Simulation summary

Compound & Symmetry & Case & Method & Remark & Result \\
\hline
intermediate of the gas-phase ligand exchange Zr(N(CH3)2)4 + AlCl3 → Zr(N(CH3)2)3Cl + Al(N(CH3)2)Cl2 & - & singlet, not on the pathway, new bonds present alongside those to be cleaved & PW6B95-D3(BJ)//ωB97X-D3(BJ) & not checked against measurements & enthalpy relative to the separated reactants at 298 K -222.0 kJ/mol \\
S on Si's site with added H near the interface of SiO2 on Si0.75Ge0.25(001) strained to Si & - & depth in Si$_{0.75}$Ge$_{0.25}$ = 3.9 Å, relative to interface 1 & r²SCAN & one site in one model; not checked against measurements & E$_{pass}$ (vs. H$_2$ molecules, E$_F$ at Si$_{0.75}$Ge$_{0.25}$ midgap, exothermic if negative) -0.40 eV \\
dimolybdenum carbide & Pbcn & vacancy-assisted platinum migration, replacing molybdenum, paired with a molybdenum vacancy, with a < c < b & RPBE on r²SCAN geometries & not checked against measurements; activation energies built on it missed their lab check & activation energy for migration in the [001] direction 2.72 eV; upper-bound migration barrier for diffusion in the (010) plane 2.76 eV; upper bound on the migration barrier for three-dimensional diffusion 2.96 eV; E$_{saddle}$,max (solute hops) − E$_{min}$ (solute–vacancy pair) 2.02 eV \\
elementary step *CH$_3$CH$_2$CH$_2$ → *CH$_3$CHCH$_2$ + *H on tetragonal-phase MoSi$_2$(110) with mixed Mo/Si termination & - & - & r²SCAN+rVV10//rev-vdW-DF2 & not checked against measurements & reaction energy with each species adsorbed separately -0.10 eV \\
reaction AlH3(N(CH3)3)* → AlH3* + N(CH3)3* on Al-terminated RuAl(100) precovered with 2.5 Me-amd per nm² & - & 1.61 nm² cell, Me-amd: N,N'-dimethylacetamidinate & harmonic transition-state theory on rev-vdW-DF2 & this method missed its lab check on clean surfaces' barriers; any barrier to entering the layer is left out; only an estimate, as no saddle converged; may be too fast, as any rise to the separated fragments isn't counted & log10 of the unblocked reaction probability per gas-surface encounter at 300 °C (no blocking by the layer) 0.0 \\
Ge(111) with one H on each top Ge atom & - & etch step I(g) → I (on its neighbour Ge), with the surface's Ge-Ge (the named bond) parted, which frees GeI3 (the first reaction of I• near the Ge-Ge back bond of (*Ge)GeI3), simulation cell with a 1.25 nm² cross-section parallel to the surface & RPBE//r²SCAN+rVV10 & not checked against measurements; without the halogen atom's spin-orbit coupling & binding energy of the reactant on the surface before reaction (negative if bound) -0.21 eV; ΔE from the separated reactants to the product -1.16 eV \\
chlorinated monoclinic HfO2(-111), with 9.2 Cl per nm² & - & ligand transfer Cl* + Hdmae → dmae* + HCl (dmae = 2-dimethylaminoethoxide), which hands dmae to a top Hf atom (originally bonded to 4 O and 3 Cl), 1.31 nm² cell & transition-state theory on rev-vdW-DF2//r²SCAN+rVV10 & r2SCAN+rVV10 missed its lab check on barriers; a lower path may exist; includes the strain of a crowded layer & log10 of the reaction rate per free site (s⁻¹) from the gas at 1 Torr and 150 °C -6.1; log10 of the reaction rate per free site (s⁻¹) from the gas at 1 Torr and 250 °C -5.0; log10 of the reaction rate per free site (s⁻¹) from the gas at 1 Torr and 350 °C -4.2; lg(k/s⁻¹) at 150 °C, reactant already adsorbed 0.7; lg(k/s⁻¹) at 250 °C, reactant already adsorbed 3.1; lg(k/s⁻¹) at 350 °C, reactant already adsorbed 4.7 \\
α-cristobalite SiO$_2$(101) with a surface OCH$_3$ density of 4.9 nm⁻² & - & surface O atom (bonded to 2 Si, and to Hf of the adsorbate; 2.2 Å below the adsorbate-free surface's top heavy atom) beside intact adsorbed HfCl4, coverage = 0.61/nm2 & PBEsol ΔSCF on r²SCAN+rVV10 geometries & its lab check passed, but had no case like this & BE(O 1s) relative to E$_{vac}$ of the surface prior to adsorption (single-line experimental calibration) 537.67 eV; oxygen 1s core-electron binding energy shift (ΔCEBE) from the same level in the substrate 0.80 eV \\
gaseous Bi(SiH3)3 & - & name: tris(silyl)bismuth & G0W0@ωB97X-D3(BJ)//ωB97X-D3(BJ) & not checked against measurements & BE of occupied level 8 (levels counted from the highest, degeneracies grouped) 19.5 eV \\
amorphous gallium zinc oxide with an atomic Ga:Zn ratio of 5:1 & - & Ga atom (bonded to 4 O; 3.96 Å from the defect) at an O vacancy (charge 0; the missing O was bonded to 2 Ga and 1 Zn; nearest metals Ga at 1.4 Å, Ga at 1.6 Å, Zn at 2.3 Å, Ga at 2.8 Å and Ga at 3.2 Å) & r²SCAN & such values missed their lab check; a learned potential made the glass & ⁷¹Ga NMR quadrupolar coupling parameter C_Q -23.5 MHz; asymmetry parameter of the nuclear quadrupole interaction 0.31 \\
aqueous conversion of [Mn(C6H5O2)(H2O)4]⁺ (octahedral, sextet, ligand bound by 1 phenolic O and 1 phenolic OH, protonated at coordinated phenolic O) to [Mn(C6H5O2)(H2O)5]⁺ (octahedral, sextet, ligand bound by 1 phenolic O, protonated at phenolic O) & - & balanced by liquid water; ligand, in any protonation state: catecholate & PBE0-D3(BJ)/SMD//B3LYP-D4 with no outer waters & not checked against measurements & standard Gibbs free energy change at 25 °C 18.8 kJ/mol \\
amorphous multicomponent oxide with In, Ga and Zn cations in a mole ratio of 2:3:1 & - & Ga atom (neighbours O at 1.87, 1.88, 1.94 and 2.08 Å; H at 1.71 Å; nearest metal Zn at 2.90 Å; 1.71 Å from the defect) at an O vacancy holding one H (charge -1; as H on metal; the missing O was bonded to 1 In and 2 Ga; nearest metals In at 1.8 Å, Ga at 1.8 Å, Ga at 2.4 Å, Zn at 2.8 Å and In at 2.9 Å) & LAK ΔSCF on r²SCAN geometries & not checked against measurements; a learned potential made the glass; metals trap two of the electrons, and in HSE06 such forms are almost never as stable as charge +1; without the cell's charged background, about 0.2 eV higher per unit of positive charge & ΔE$_B$(Ga 2p) with respect to the pristine-film Ga average -0.34 eV \\
bare Cu$_2$O(111) surface & - & F atom (bonded to Cu of the surface; one of 2 alike) of reacted NF3 (split into NO (with O from the slab, with no bond to the surface) and 3 × F (on Cu)), coverage = 0.81/nm2 & r²SCAN ΔSCF on r²SCAN+rVV10 geometries & not checked against measurements; another termination may be more stable; the surface is metastable, as it has a lower form; includes a rearrangement of the slab; other products may be lower; less sure, as electrons probably drifted into a level that the hole pulls down & E$_B$(F 1s) − E$_B$(F 1s, F bonded to N in NF$_3$ gas) -6.98 eV; core-hole screening part of the F 1s CLS relative to F bonded to N in an isolated NF$_3$ molecule -3.20 eV \\
rutile GeO2 & P42/mnm & Hg on Ge's site, net spin 1 μB at charge -1 and 0 μB at charge -2 & HISS & such values missed their lab check & 0 K emission peak width (FWHM) for capture of a CBM electron by the -1 charge state 0.69 eV; 0 K emission peak width (FWHM) for capture of a VBM hole by the -2 charge state 0.62 eV \\
reaction Cu(hfac)(cod)* → Cu(hfac)* + cod* on Al-terminated θ-CuAl2(001) precovered with 13.7 H per nm² & - & 1.83 nm² cell, cod: 1,5-cyclooctadiene, hfac: hexafluoroacetylacetonate & harmonic transition-state theory on rev-vdW-DF2 & this method missed its lab check on clean surfaces' barriers; the barrier may be too high, as the path starts above the reactants' lowest state; the surface itself rearranges; the layer rearranges into a higher form than its reference, and a lower one may exist; may include a further rebuilding of the surface; the path may rise further; any barrier to entering the layer is left out; only an estimate, as no saddle converged; may be too fast, as any rise to the separated fragments isn't counted; further bonds break past the saddle & log10 of the unblocked reaction probability per gas-surface encounter at 300 °C (no blocking by the layer) 0.0 \\
α-Al$_2$O$_3$ with a hydroxylated (1$\bar{1}$02) facet carrying terminal OH at 4.1 nm⁻² and bridged OH at 4.1 nm⁻² & - & surface O atom (bonded to 2 H and Al; accepting an H bond from O, donating an H bond to O; 0.2 Å above the adsorbate-free surface's top heavy atom) beside reacted HBr (split into Br (on Al) and H (on O)), coverage = 0.82/nm2 & PBEsol ΔSCF on r²SCAN+rVV10 geometries & its lab check passed, but had no case like this; other products may be lower & BE(O 1s) relative to E$_{vac}$ of the surface prior to adsorption (single-line experimental calibration) 538.81 eV; oxygen 1s core-electron binding energy shift (ΔCEBE) from the same level in the substrate 2.95 eV \\
amorphous indium gallium oxide with an atomic In:Ga ratio of 1:2 & - & O atom (bonded to 2 In and 1 Ga; 2.94 Å from the defect) at interstitial H (charge -1; as a hydroxyl; nearest metals Ga at 2.4 Å, In at 2.7 Å, Ga at 2.8 Å, Ga at 3.1 Å and Ga at 3.2 Å) & HSE06 on r²SCAN geometries & such values missed their lab check; a learned potential made the glass; metals trap two of the electrons, and in HSE06 such forms are almost never as stable as charge +1; includes a lasting rearrangement of the glass & ¹⁷O quadrupole coupling constant (C_Q) 5.61 MHz \\
amorphous multicomponent oxide with In, Ga and Zn cations in a mole ratio of 10:1:1 & - & In atom (bonded to 5 O; to 6 O without the defect; 2.39 Å from the defect) at an O vacancy (charge +2; the missing O was bonded to 4 In; nearest metals In at 2.1 Å, In at 2.4 Å, In at 2.4 Å, In at 2.7 Å and In at 3.6 Å) & LAK on r²SCAN geometries & such values missed their lab check, which had only other elements; a learned potential made the glass & QCC C_Q for In-115 -189 MHz \\
Si(100)-(2×1) saturated with coadsorbed NH$_2$ and H (one of each per dimer, NH$_2$ in a same-side arrangement along the row) & - & etch step (*Si)2(*SiH)Si(NH2) + HF(g) + HF(g) → (*Si)2(*SiH)SiF + HF(g) + NH3(g) (HF replacing NH2, with a second HF as the proton's relay), computational cell spanning 1.18 nm² in the surface plane & HSE06-D3(BJ)//r²SCAN+rVV10 & r2SCAN+rVV10 missed its lab check on barriers; a higher saddle may lie on the way; the saddle covers only a later part of the step & activation energy E$_a$ with respect to the adsorbed reactant state 0.46 eV; ΔE$_{TS}$ vs. isolated reactants -1.09 eV; overall activation energy (maximum energy rise from any state to any later state, desorption included) 0.81 eV \\
m-zirconium dioxide & - & $\mathrm{Si_{Zr}}$-$\mathrm{Ti_{Zr}}$ pair, charge +1, spin 1/2, about C1 symmetry, nucleus: Zr with 7 O at 2.02 to 2.46 Å, 2.12 Å from the atom with the most spin & HSE06 & a lower, rearranged state exists; the isotropic part is numerically unsure by about 3 MHz; the isotropic part lacks core polarization & ⁹¹Zr Fermi contact term A$_{iso}$ 13.0 MHz \\
vitreous InGaZnO$_4$ & - & reaction In-O + HCl → In-Cl + H-O of one molecule with one In-O bond, typical In–O bond of 2.2 Å, with 5 O around the attacked In and 2 Zn plus 2 In on the leaving O, at angles of 103°, 104° and 105° to the bond, after reaction & r²SCAN+rVV10 & a learned potential made the glass; other bonds change too; the molecule falls apart with no barrier & net atomic charge on the attacked In (Bader) 1.89 e; Bader effective charge of the departing O atom -1.26 e; Bader charge on the Cl atom of the molecule -0.66 e; AIM charge on the hydrogen atom being transferred 0.61 e \\
amorphous multicomponent oxide with In, Ga and Zn cations in a mole ratio of 1:2:1 & - & O atom (neighbours In at 2.12 Å (which has 5 O), In at 2.18 Å (5 O), In at 2.19 Å (5 O), In at 2.23 Å (6 O); 2.71 Å from the defect) at an O vacancy (charge +2; the missing O was bonded to 2 In, 1 Ga and 1 Zn; nearest metals In at 2.3 Å, In at 2.5 Å, Ga at 2.5 Å, Zn at 2.5 Å and In at 3.3 Å) & LAK with a full core hole on r²SCAN geometries & such values missed their lab check; a learned potential made the glass & O K-edge absorption onset shift relative to the same atom without the defect -0.51 eV; shift of the intensity-weighted mean energy of the O K-edge absorption vs. the same atom with the defect absent -0.06 eV \\
nickel & Fm$\bar{3}$m & interstitial sulfur diffusion, ferromagnetic state & PBEsol + harmonic transition-state theory on rescaled RPBE geometries and vibrations & not checked against measurements; most of the impurity would be trapped at vacancies, so a measured diffusivity would be lower & log₁₀ D (D in m²/s) at 100 °C -21.1; log₁₀ D (D in m²/s) at 400 °C -14.1; log₁₀ D (D in m²/s) at 800 °C -10.8; diffusion E$_a$ (local Arrhenius slope, 400 °C) 1.17 eV; common logarithm of the diffusion frequency factor D₀ in m²/s at 400 °C -5.3 \\
monolayer hexagonal BN (h-BN), freestanding & - & one impact of a neutral 5 eV Cl atom, perpendicular impact aimed 0.71 Å off a top B and 0.73 Å off a top N, slab held at 0 K, depths counted downward from the highest host atom, negative above it & r²SCAN molecular dynamics & one trajectory, not a mean & kinetic energy of the substrate at t = 165.9 fs 1.97 eV; kinetic energy of the substrate at t = 207.8 fs 2.65 eV \\